NaCaBiN2 in Pmmm; DFT-r2SCAN; incompressibility: 31 GPa